According to PBEsol, HfTi2SiO8 (space group Pmmm, No. 47) (at 2.5 gigapascals) has an electron effective mass of 0.91 m₀.
At the r²SCAN level, Sr2SnS4 (space group Ama2) shows an electron effective mass of 0.47 m₀.
According to PBEsol, SnWO5 (space group Cm, No. 8) (biaxial ε∥ = +1.5%, (001) plane) has an electron effective mass of 1.63 m₀.
At the PBEsol level, Sc2GaAlO6 (space group P-6m2) shows an electron effective mass of 0.54 m₀.
According to LDA, double perovskite Rb2AgSbCl6 (biaxial ε∥ = -2.4%, (111) plane) has an electron effective mass of 0.35 m₀.
At the GLLB-SC level, SiO2 (space group C2/c, No. 15) (uniaxial strain ∥ [100]: -1.5%) shows an electron effective mass of 0.58 m₀. In the lab, SiO2 (amorphous) shows an electron mass of 0.5 m_e (film, tunnelling effective mass, thermally grown thin oxide, Fowler-Nordheim tunnelling).
At the PBE level, Cs2PtC2 (space group P-3m1) (+3% uniaxial strain along [0001]) (remark: doubtful) shows an electron effective mass of 0.43 m₀.
At the PBEsol level, CsLuC2O6 (space group C2/c) (-1% uniaxial strain along [100]) shows an electron effective mass of 1.04 m₀.
According to WC, a 2D sheet of BiSb5Te9 (uniaxial strain of +1% parallel to the shortest primitive vector) has an electron effective mass of 0.09 m₀.
According to PBE, In2Ag4Cl5Br (space group P3m1, No. 156) (biaxial ε∥ = +2%, (10-10) plane) has an electron effective mass of 0.41 m₀.
At the PBE+D3(BJ) level, vacancy-ordered double perovskite Cs2PbCl6 (space group Fm-3m) (+1.5% uniaxial strain along [111]) shows an electron effective mass of 0.64 m₀.
According to PBE, WMoO6 (space group Cmm2, No. 35) (remark: doubtful) has an electron effective mass of 0.43 m₀.